Simulation summary

rev-vdW-DF2 predicts that the elementary step SiH2Cl2* → SiHCl2* + H* on NiSi(111) (Ni/Si termination, Cl precoverage 6.9 nm⁻²) (periodic surface cell of 1.16 square nanometres) (remark: this method missed its lab check on clean surfaces' barriers) has an activation barrier relative to the adsorbed reactant of 0.71 eV and a TS energy vs. gas-phase reactant of 0.34 eV.